* tetragonal ordered Zr2Sn0.25Ge0.75 (I4mm): LDA average DOS within approximately ±0.4 eV of the Fermi level 0.757 states/eV per atom
* cubic CoNi3Si8 (Pm-3m), ε = -2.25% along [110], all other strain components zero: HISS average DOS within approximately ±0.4 eV of the Fermi level 0.089 states/eV per atom
* CoSn2 (Fm-3m): PBEsol average DOS within approximately ±0.4 eV of the Fermi level 0.581 states/eV per atom, largest normal-mode wavenumber at the simulation cell's Brillouin-zone center 200.2 cm⁻¹
* InZr2N3 (C2/m): LDA average DOS within approximately ±0.4 eV of the Fermi level 0.217 states/eV per atom
* Nb2VS3 (R32): HSE06 average DOS within approximately ±0.4 eV of the Fermi level 0.529 states/eV per atom
* trigonal Zr3PtSe8 (P-3m1): rVV10 average DOS within approximately ±0.4 eV of the Fermi level 0.189 states/eV per atom, VRH shear modulus G 23.79 GPa, VRH-averaged elastic modulus E 59.07 GPa, single-crystal elastic constant C11 114.1 GPa, single-crystal elastic constant C12 28.67 GPa, single-crystal elastic constant C13 14.81 GPa
* orthorhombic MoCu2 (Cmcm), in the unit cell of TiCu2: r²SCAN average DOS within approximately ±0.4 eV of the Fermi level 0.788 states/eV per atom, intraband plasma frequency ω_p (isotropic average) 3.951 eV, direction-averaged resistivity scaling figure of merit (ρ_0λ) 10.69 10⁻¹⁶ Ω m²
* cubic MoSTe (F-43m): PBEsol average DOS within approximately ±0.4 eV of the Fermi level 0.648 states/eV per atom
* orthorhombic Ga3AsBi2 (Cmc2_1): r²SCAN average DOS within approximately ±0.4 eV of the Fermi level 0.060 states/eV per atom
* Mg2CdSc6Hg3 (Cmmm): WC average DOS within approximately ±0.4 eV of the Fermi level 1.018 states/eV per atom
* hexagonal Cd2TaAlB8 (P6/mmm), in the unit cell of Mg2TaAlB8: PBEsol average DOS within approximately ±0.4 eV of the Fermi level 0.163 states/eV per atom
* hexagonal close-packed Zr: r²SCAN average DOS within approximately ±0.4 eV of the Fermi level 1.024 states/eV per atom, intraband plasma frequency ω_p (isotropic average) 4.058 eV, intraband plasma frequency ω_p (E ∥ ab) 3.939 eV, c-axis Drude plasma frequency 4.285 eV, direction-averaged resistivity scaling figure of merit (ρ_0λ) 14.60 10⁻¹⁶ Ω m², resistivity–mean free path product in the basal plane 16.56 10⁻¹⁶ Ω m²
* monoclinic ZrScRh10 (C2/m), uniaxial strain ∥ [100]: -2.25%: r²SCAN average DOS within approximately ±0.4 eV of the Fermi level 1.069 states/eV per atom, energy relative to the unstrained structure 5.046 meV/atom, longitudinal stress in uniaxial tension (+) or compression (−) -4.968 GPa
* TiMoS4 (Pm): LDA average DOS within approximately ±0.4 eV of the Fermi level 0.609 states/eV per atom
* NiPt2B3 (C2/m): r²SCAN average DOS within approximately ±0.4 eV of the Fermi level 0.248 states/eV per atom, largest normal-mode wavenumber at the simulation cell's Brillouin-zone center 754.2 cm⁻¹, mixing energy relative to PtB and NiB in the R-3m structure -7.276 meV/atom
* rhombohedral HfRh3 (R-3m): r²SCAN average DOS within approximately ±0.4 eV of the Fermi level 0.842 states/eV per atom, largest normal-mode wavenumber at the simulation cell's Brillouin-zone center 231.7 cm⁻¹